DFT results

[DFT-r2SCAN] wurtzite gallium nitride, Fe-on-Ga substitution next to a Si-on-Ga substitution, minimum-energy configuration at every charge state (remark: not checked against measurements): relaxation volume in charge state 0 = -2.8 Å3, biaxial strain coefficient of the formation energy, (001) plane, tensile strain positive, charge state q = 0 = 43 meV/%, rate of change of the formation energy with uniaxial-stress tensile strain along [100], q = 0, lowest value over orientations = -3 meV/%, strain derivative of the defect formation energy for uniaxial stress along [100] (tensile strain positive), charge state 0, maximum over defect orientations = 28 meV/%
[DD-r2SCAN] wurtzite aluminum nitride, Sc-on-Al substitution next to a Zr-on-Al substitution, minimum-energy configuration at every charge state (remark: not checked against measurements): relaxation volume in charge state 0 = 17.3 Å3, biaxial strain coefficient of the formation energy, (001) plane, tensile strain positive, charge state q = 0 = -399 meV/%, rate of change of the formation energy with uniaxial-stress tensile strain along [100], q = 0, lowest value over orientations = -163 meV/%, strain derivative of the defect formation energy for uniaxial stress along [100] (tensile strain positive), charge state 0, maximum over defect orientations = -117 meV/%
[DD-r2SCAN] monoclinic ZrO2 [P21/c], Ca on Zr's site next to Cl on O's site, in its lowest form at each charge (remark: not checked against measurements): relaxation volume in charge state -1 with the Fermi level at the valence band maximum = 9.6 Å3, relaxation volume for q = -1, EF at the CBM = 9.3 Å3, dE_f/dε_∥ ((001) biaxial strain, tension positive, charge state -1, EF = E_VBM) = -415 meV/%, formation energy change per unit tensile strain under [100] uniaxial stress, q = -1, EF at the valence band maximum = -85 meV/%
[DFT-r2SCAN] titanium trialuminide (TiAl3) [I4/mmm, No. 139], I_i migration, stable configuration: substitutional I plus the Al it ejects, evaluated at the highest-energy saddle for three-dimensional diffusion, 5 Al and 4 Ti around I, host Al shifted out of lattice positions (remark: rough, from a coarse k-mesh): relaxation volume = 35.9 Å3
[DFT-r2SCAN] sphalerite-type cadmium telluride, Co-on-Cd substitution, minimum-energy configuration at every charge state (remark: not checked against measurements): relaxation volume in charge state 0 = -19.3 Å3, biaxial strain coefficient of the formation energy, (001) plane, tensile strain positive, charge state q = 0 = 32 meV/%, dE_f/dε (uniaxial stress ∥ [110], tensile ε > 0, q = 0) = 16 meV/%
[DFT-r2SCAN] diamond cubic Si [Fd-3m], S on Si's site next to S on Si's site, in its lowest form at each charge: relaxation volume in charge state +1 with the Fermi level at the valence band maximum = -0.1 Å3, relaxation volume for q = +1, EF at the CBM = -2.9 Å3, dE_f/dε_∥ ((001) biaxial strain, tension positive, charge state +1, EF = E_VBM) = 1 meV/%, lowest slope of formation energy vs. tensile strain among defect orientations, uniaxial stress along [110], charge +1, Fermi level at the valence band maximum = -46 meV/%, upper limit over orientations of the formation energy vs. tensile strain slope, uniaxial stress along [110], charge +1, Fermi energy at the valence band edge = 47 meV/%
[DD-r2SCAN] monoclinic hafnium oxide [P21/c, No. 14], Si-on-Hf substitution next to a Ta-on-Hf substitution, minimum-energy configuration at every charge state (remark: not checked against measurements): relaxation volume in charge state 0 = 0.2 Å3
[DFT-r2SCAN] Ta2AlC [P63/mmc, No. 194], F_i migration, highest saddle point for diffusion in the (001) plane, F coordinated by 2 Al and 1 Ta (remark: rough, from a coarse k-mesh): relaxation volume = 6.5 Å3